Computed values

* β-cristobalite SiO2 [No. 122]: MACE-MPA-0 (machine-learned potential) elastic constant C44 21.23 GPa, Poisson's ratio (Hill average) 0.069, longitudinal speed of sound in a polycrystal 5.559 km/s, transverse speed of sound in a polycrystal 3.783 km/s, elastic Debye temperature 489.4 K [experimental value: SiO2 (amorphous): Poisson's ratio 0.17 (glass); SiO2 (amorphous, fused quartz): Debye temperature 496 K (from elastic constants, ultrasonic); SiO2 (phase not stated): longitudinal speed of sound 5.9 km/s (ceramic, density 2.63 g/cm3, plate impact tests); SiO2 (α-quartz, P3121): transverse speed of sound 3.94 km/s]
* chalcopyrite AgTlS2: PBEsol elastic constant C44 21.54 GPa, Poisson's ratio (Hill average) 0.384, longitudinal speed of sound in a polycrystal 3.502 km/s, transverse speed of sound in a polycrystal 1.518 km/s, elastic Debye temperature 174.8 K
* Ir-Sn compound Ir3Sn4 [No. 166]: PET-OMAD-S (machine-learned potential) elastic constant C44 78.89 GPa, Poisson's ratio (Hill average) 0.347, longitudinal speed of sound in a polycrystal 4.101 km/s, transverse speed of sound in a polycrystal 1.986 km/s, elastic Debye temperature 244.4 K
* Y-Cu-Ga compound YCu2Ga2 [No. 129]: PET-OMat-S (machine-learned potential) elastic constant C44 41.86 GPa, Poisson's ratio (Hill average) 0.335, longitudinal speed of sound in a polycrystal 4.455 km/s, transverse speed of sound in a polycrystal 2.220 km/s, elastic Debye temperature 287.4 K
* Co-Cu compound Co5Cu2 [No. 166]: MEAM (force field) elastic constant C44 61.10 GPa, Poisson's ratio (Hill average) 0.334, longitudinal speed of sound in a polycrystal 5.737 km/s, transverse speed of sound in a polycrystal 2.867 km/s, elastic Debye temperature 426.2 K
* Nb-Ir-Rh compound Nb2IrRh [No. 123]: SevenNet-l3i5 (machine-learned potential) elastic constant C44 73.57 GPa, Poisson's ratio (Hill average) 0.404
* Rb2PdH4 [I4/mmm]: AM05 elastic constant C44 5.60 GPa, Poisson's ratio (Hill average) 0.285, longitudinal speed of sound in a polycrystal 2.608 km/s, transverse speed of sound in a polycrystal 1.429 km/s, elastic Debye temperature 170.4 K
* Ca-Cu-Al compound CaCu2Al [No. 166]: PET-OMat-S (machine-learned potential) elastic constant C44 17.33 GPa, Poisson's ratio (Hill average) 0.260, longitudinal speed of sound in a polycrystal 4.899 km/s, transverse speed of sound in a polycrystal 2.789 km/s, elastic Debye temperature 343.1 K
* VFeGa [I4mm]: MACE-MPA-0 (machine-learned potential) elastic constant C44 97.42 GPa, Poisson's ratio (Hill average) 0.297, longitudinal speed of sound in a polycrystal 5.399 km/s, transverse speed of sound in a polycrystal 2.899 km/s, elastic Debye temperature 413.4 K
* Rh-Ag-Sn compound Rh2AgSn4 [No. 166]: PET-MAD-S 1.6 (machine-learned potential) elastic constant C44 36.23 GPa, Poisson's ratio (Hill average) 0.371, longitudinal speed of sound in a polycrystal 3.776 km/s, transverse speed of sound in a polycrystal 1.707 km/s, elastic Debye temperature 207.1 K
* Hf5NbN6 (hafnium niobium nitride) [No. 155]: PET-MAD-S 1.6 (machine-learned potential) elastic constant C44 163.5 GPa, Poisson's ratio (Hill average) 0.179
* La2ZnPtO6 (lanthanum zinc platinum oxide) [No. 148]: SevenNet-0 (machine-learned potential) elastic constant C44 49.41 GPa, Poisson's ratio (Hill average) 0.359, longitudinal speed of sound in a polycrystal 5.014 km/s, transverse speed of sound in a polycrystal 2.354 km/s, elastic Debye temperature 336.4 K